DFT results

When an interstitial W atom in monoclinic hafnium oxide (charge +1, spin 1/2, about C1 symmetry, nucleus: W with 6 O at 2.09 to 2.21 Å and 4 Hf at 2.59 to 2.84 Å, part of the defect and with the most spin) is calculated with DFT-HSE06, the spin density integrated over the atom's Voronoi cell is 0.694 electrons, the atomic s spin population ρ_s (PAW sphere) is 0.128 electrons, the p-orbital spin population in the atom's PAW sphere is 0.002 electrons, the integrated d spin density inside the atomic PAW sphere is 0.599 electrons and the N_f↑ − N_f↓ in the atom's PAW sphere is 0.001 electrons. We ran DFT-PBEsol on La2O3 (lanthanum oxide) in P-3m1 (A-type structure, in tension along [0001], other stresses relaxed) (remark: the same calculation in r2SCAN missed its lab check) and found that its ideal tensile strength (first maximum of the true stress) is 11.6 GPa. We ran r2SCAN with spin–orbit coupling on NiAs-type rhodium monotelluride (after r2SCAN structural relaxation) and found that its resistivity–mean free path product for transport along a, constant-λ approximation is 12.6 ×10⁻¹⁶ Ω m², its ρ₀λ product along c (constant mean free path approximation) is 8.65 ×10⁻¹⁶ Ω m² and its ρ×λ figure of merit (constant mean free path, from the isotropic average of the conductivity tensor) is 11.0 ×10⁻¹⁶ Ω m². When a Si dangling bond (backed by two Si and one O) near the interface of SiO2 on Si(001) (model 3) (0.7 Å into the Si from interface 2, total charge 0, reaction: Si• + H2O → Si-OH + H) is calculated with RPBE (remark: one path at one site in one model; the released atom ends up bonded, not free; an end point may not be fully relaxed; not checked against measurements), the E_IS relative to neutral DB + H2O(g) is 1.56 eV and the transition-state energy, E_TS, with the bare neutral dangling bond and H2O in the gas phase as the energy zero is 1.60 eV. We ran PBEsol ΔSCF on r2SCAN+rVV10 geometries on a Cl atom (in Cl4W; bonded to W; one of 2 alike) of reacted WCl6 (split into Cl4W (on Al and Ru) and 2 × Cl (on Al and Ru)) on clean RuAl(110) surface (surface coverage 1.00 nm⁻²) (remark: its lab check passed, but had no case like this; other products may be lower) and found that its Cl 2p3/2 BE (vs. E_F, one-point calibration to experiment) is 198.72 eV. We ran LAK on r2SCAN geometries on an O atom (neighbours Zn at 1.98 Å (which has 4 O), Zn at 2.04 Å (4 O), In at 2.16 Å (4 O), In at 2.17 Å (5 O); 3.47 Å from the defect) at an O vacancy holding one H (charge -1; as H on metal; the missing O was bonded to 1 In, 1 Ga and 1 Zn; nearest metals Ga at 1.7 Å, Zn at 1.9 Å, Zn at 2.9 Å, In at 3.2 Å and In at 3.6 Å) in amorphous InGaZnO4 of low density (5.24 g/cm³) (remark: such values missed their lab check; a learned potential made the glass; it may ionize in a larger cell; metals trap two of the electrons, and in HSE06 such forms are almost never as stable as charge +1) and found that its oxygen-17 quadrupolar coupling C_Q is 2.50 MHz and its electric-field-gradient (EFG) asymmetry η is 0.66. When a free-standing (001) slab of polar orthorhombic (Pca21) ZrO2 with 6 cation layers (polar axis [001], 27 Å² surface cell with 1 × (N substituted for O on the P+ surface, H⁺ adsorbed on the P− surface)) is calculated with one-shot HSE06 on r2SCAN+rVV10 orbitals and geometries (remark: not checked against measurements; rough, as the bare film leaves this phase), the surface charge-pair formation energy E_f with respect to the clean film (per pair, NH3 in, H2O out, favorable if negative) is 2.327 eV. When the reaction Hf(CH2)* → Hf* + CH2* on Hf/N-terminated HfN(100) is calculated with RPBE//rev-vdW-DF2 (remark: the program warned about an electronic state), the E_TS − E_IS, with the adsorbed reactant as initial state is 1.93 eV. When Ge(100)-p(2×2) + 1.6 HCl/nm², adsorbed on the bare buckled-dimer surface (surface unit cell of 1.28 nm²) is calculated with r2SCAN+rVV10, the Bader charge state (average net charge) of newly added Cl attached to 1 Ge is -0.56 e and the r(Cl-Ge), average bond length for added Cl atoms bonded to 1 Ge is 2.185 Å. When gaseous In(OH2) (name: aquaindium) is calculated with ωB97M-V//ωB97X-D3(BJ), the In 5p AO contribution to the ionized MO (vertical ionization) is 93 %, the contribution from outside the free atoms' occupied shells to the orbital emptied by vertical ionisation is 7 % and the RMS radius of the vertically ionized orbital is 2.2 Å. When the reaction N-H* + MoCl5 → N-MoCl4* + HCl at a full inhibitor layer of trichloro(propyl)silane (bound by Si(nPr)Cl3 + H* → SiC3H7Cl2* + HCl; 2.6 per nm²) on amorphous Si3N4 with surface densities of 4.3 NH2 and 4.3 NH per nm² (lateral cell area 1.16 nm², under 10 Pa of gas) is calculated with transition-state theory on r2SCAN+rVV10 (remark: not checked against measurements; from a constrained structure, not a true saddle; its edge-sharing tetrahedra may be unusually reactive; one patch of a glass that a learned potential made; the slab has a lower form; with estimated vibrations), the log₁₀ of the net reaction rate per surface site (s⁻¹) at 250 °C, side reactions ignored is -13.4, the log₁₀ of the net reaction rate per surface site (s⁻¹) at 400 °C, side reactions ignored is -10.9 and the log₁₀ of the net reaction rate per surface site (s⁻¹) at 550 °C, side reactions ignored is -9.2. When the etch step *Ti + *OH + HCl(g) → *Ti-Cl + H2O(g) (HCl turning OH into H2O) on TiN(111), with a full layer of O in the places of the next N, and H on one O in three (surface unit cell of 0.93 nm²) is calculated with r2SCAN+rVV10 (remark: a surface atom is also pulled from its site), the d_Ti-Cl (new bond, product) is 2.22 Å. When a substitutional copper impurity on a host site 4.0 Å below the stepped (321) face of molybdenum is calculated with BEEF-vdW on rescaled rev-vdW-DF2 geometries (remark: the same calculation in rev-vdW-DF2 missed its lab check on pure metals), the substitution energy of Cu for Mo relative to bulk Cu and bulk Mo is 1.09 eV. When an O atom (bonded to 2 In and 1 Ga; 3.02 Å from the defect) at interstitial H (charge -1; as a hydroxyl; nearest metals Zn at 2.5 Å, Zn at 2.6 Å, Ga at 2.9 Å, In at 3.4 Å and Ga at 3.5 Å) in a-In–Ga–Zn–O with cation ratio In:Ga:Zn = 1:1:2 is calculated with DFT-r2SCAN (remark: such values missed their lab check; a learned potential made the glass; metals trap two of the electrons, and in HSE06 such forms are almost never as stable as charge +1), the oxygen-17 quadrupolar coupling C_Q is 5.77 MHz and the electric-field-gradient (EFG) asymmetry η is 0.11. When W on S's site beside a vacancy of S across the layer in free-standing monolayer 2H-WS2 is calculated with r2SCAN+rVV10 (remark: not checked against measurements), the energy of formation of the charge-neutral defect, using elemental bcc W and α-phase S as references is 9.79 eV, the zero-charge formation energy in W-rich growth conditions is 7.24 eV and the zero-charge formation energy in S-rich growth conditions is 12.33 eV. When the N vacancy in sinoite (disilicon dinitride oxide) (ground-state structure at each charge state q) is calculated with DFT-HSE06 (remark: the same atoms are lower as another defect; the supercell may bias an open shell's anisotropy; not checked against measurements), the (+1/0) charge transition level above the VBM at -1.5% hydrostatic volume change is 3.044 eV, the (+1/0) charge transition level above the VBM at +1.5% hydrostatic volume change is 2.939 eV, the defect level E(+1/0) − E_v, (001) biaxial strain of +2% is 2.728 eV, the (+1/0) charge transition level above the VBM at -1% strain under uniaxial stress along [100] is 3.018 eV and the (+1/0) charge transition level above the VBM at +1% strain under uniaxial stress along [100] is 2.950 eV. When polar orthorhombic (Pca21) ZrO2 with Ga on 6.25% of the cation sites and compensating vacancies on 1.56% of the O sites ((001) film at -3% biaxial strain, one quasi-random Zr30Ga2O63 cell) is calculated with DFT (LDA) (remark: not checked against measurements), the mean static relative permittivity at constant strain is 26.6, the static dielectric constant perpendicular to the film plane at constant strain is 35.1, the one third of the trace of the optical dielectric tensor is 5.45, the ε_a at fixed strain (static, long axis) is 19.8, the κ along b (static, fixed strain) is 24.8 and the ε_33^S (static, polar axis c) is 35.1. We ran transition-state theory on r2SCAN-D4//PBE0-D3(BJ) with Lindemann falloff on the gas-phase reaction SiHF3 → SiF2 + HF (remark: the same calculation in ωB97M-V missed its lab check on main-group rates) and found that its log10 of the rate coefficient in s⁻¹ at 300 °C with N2 as bath gas at 100 Pa is -17.9. We ran LAK on LaPdSn2 in Cmcm (r²SCAN geometry, a < c < b setting) and found that its specific Sharvin conductance, (001) plane is 0.448 ×10¹⁵ S/m², its specific Sharvin conductance, (100) plane is 0.424 ×10¹⁵ S/m², its specific Sharvin conductance, (010) plane is 0.284 ×10¹⁵ S/m², its specific Sharvin conductance, (110) plane is 0.421 ×10¹⁵ S/m², its specific Sharvin conductance, (101) plane is 0.424 ×10¹⁵ S/m² and its specific Sharvin conductance, (011) plane is 0.443 ×10¹⁵ S/m². When the reaction Ir(acac)2* + H* → Ir(acac)* + Hacac* on Si-terminated IrSi(011) (axes b < a < c) (Hacac: acetylacetone (enol), acac: acetylacetonate) is calculated with harmonic transition-state theory on optB88-vdW//rev-vdW-DF2 (remark: the same calculation in rev-vdW-DF2 missed its lab check on barriers; a much lower path may exist; only an estimate, as no saddle converged), the log10 of the forward rate constant in s⁻¹ at 200 °C, per site at unit coverages is -7.2, the log10 of the forward rate constant in s⁻¹ at 300 °C, per site at unit coverages is -3.9, the log10 of the forward rate constant in s⁻¹ at 400 °C, per site at unit coverages is -1.5 and the log10(k_rev/s⁻¹) at 300 °C, per site at unit coverages is -0.8. When O-site vacancy in the amorphous phase of In2O3 (180-atom supercell, sample 4) is calculated with DD-PBE0 + transition-state theory with r2SCAN prefactors (remark: a learned potential made the glass; not checked against measurements; the highest saddle's energy is only estimated), the activation energy E_a for diffusion of the defect with charge +2 between 100 and 400 °C is 1.12 eV and the log10 of the diffusion pre-exponential factor D_0 in cm²/s, charge state +2, 100 to 400 °C is -1.2. We ran DFT-HSE06 on a Be dopant on a C site in 4H-silicon carbide (quasi-cubic (k) C site, total magnetic moment 2 μB for q = +2 and 3 μB for q = +1, metastable configuration for q = +2) (remark: it has rearranged away from the named sites; one charge is never the lowest (negative U); one vibration describes it poorly; such barriers missed their lab check, and real ones can be far lower) and found that its height of the crossing point above the initial-state minimum in the configuration coordinate diagram, electron capture at q = +2 is 2.20 eV, its electron capture barrier from Marcus theory (initial charge state +2) is 0.28 eV, its classical hole capture barrier at charge +1 from the configuration coordinate diagram is 0.07 eV and its activation barrier for capture of a hole at charge +1, Marcus model is 0.01 eV. When Mo migration by the vacancy mechanism in Ti2N in P42/mnm (on Ti's site, paired with a vacancy of Ti) is calculated with DFT-r2SCAN, the μ(Mo) at the transition state is 0.18 μB, the saddle-point relaxation volume is -1.7 Å^3, the closest Mo-N contact in the saddle-point configuration is 2.00 Å and the closest Mo-Ti contact in the saddle-point configuration is 2.53 Å. When the gas-phase reaction AsBr2 → AsBr + Br is calculated with a collision-limit estimate on ωB97M-V//PBE0-D3(BJ) (remark: not checked against measurements), the maximum possible log10 k∞ at 200 °C, k∞ in s⁻¹ is -11.1, the maximum possible log10 k∞ at 300 °C, k∞ in s⁻¹ is -6.5 and the maximum possible log10 k∞ at 400 °C, k∞ in s⁻¹ is -3.2. When the aqueous conversion of [In(SO4)(OH)(H2O)4] (octahedral, singlet, ligand bound by 1 sulfuryl O) to [In(SO4)(OH)(H2O)5] (pentagonal bipyramidal, singlet, ligand bound by 1 sulfuryl O) (balanced by liquid water; ligand, in any protonation state: sulfate) is calculated with ωB97M-V/SMD//B3LYP-D4 with no outer waters (remark: not checked against measurements), the standard Gibbs free energy change at 25 °C is 23.5 kJ/mol. We ran PBEsol + defect scattering theory on a F dopant on a Si site in CoSi (cobalt monosilicide) in P213 (remark: not checked against measurements; only the initial slope, as a whole at.% may add far less; may not be converged with the cell's size; it's magnetic in only some functionals) and found that its dρ_0/dc (c → 0) is 486 μΩ cm per at.%. When the gas-phase reaction MoF2 → MoF + F is calculated with a collision-limit estimate on ωB97M(2)//PBE0-D3(BJ) (remark: not checked against measurements), the maximum possible log10 k∞ at 200 °C, k∞ in s⁻¹ is -40.7, the maximum possible log10 k∞ at 300 °C, k∞ in s⁻¹ is -30.9 and the maximum possible log10 k∞ at 400 °C, k∞ in s⁻¹ is -23.9. When an adlayer of RuCp on Ru/Si-terminated CsCl-type RuSi(110) (0.97 nm² cell) is calculated with rev-vdW-DF2 (remark: not checked against measurements; at best metastable in rev-vdW-DF2; a forced packing, past saturation), the E_f per adsorbate at 5.1 nm⁻² (average, referenced to Ru(s), CH4(g) and H2(g)) is 6.60 eV. We ran RPBE//r2SCAN+rVV10 on the reaction H* + Cl* → HCl(g) (recombinative desorption) at neighbouring atoms of two dimers in one row (Ge-H and Sn-Cl) on clean Ge(001)-(2×1) apart from the reaction site (surface cell area 2.56 nm²) (remark: not checked against measurements) and found that its reaction energy to the separated products is 1.03 eV, its energy change of reaction up to the adsorbed products is 1.04 eV and its product desorption energy is -0.01 eV. When tricarbonyl(trimethylenemethane)ruthenium adsorbed on a full inhibitor layer of methanesulfonic acid (bound by MeSO3H + OH* → CH3SO3* + H2O; 3.4 per nm²), less one molecule per cell, on amorphous SiO2 with 4.1×10¹⁴ OH/cm² (1.45 nm² surface unit cell) is calculated with r2SCAN+rVV10 (remark: one patch of a glass that a learned potential made; the slab has a lower form), the closest approach of the molecule's O to any surface Si atom is 3.26 Å, the elevation of the precursor's Ru above the highest non-hydrogen atom of the undisturbed layer is 0.1 Å and the net Bader charge of the adsorbed molecule is 0.00 e. When the gas-phase dissociation SiH2(NEt2) → SiH(NEt2) + H is calculated with r2SCAN-D4//ωB97X-D3(BJ) (remark: not checked against measurements), the 0 K bond dissociation energy is 2.35 eV. When SiBr4(a) → SiBr3(a) + Br(a) on the W(110) facet is calculated with rev-vdW-DF2 (remark: this method missed its lab check; it probably has a faster way to split; no saddle, as the path falls straight to the products; a reactant or product has no intact minimum; further bonds break past the saddle), the E_max of the proposed path vs. gas-phase reactant is -3.51 eV.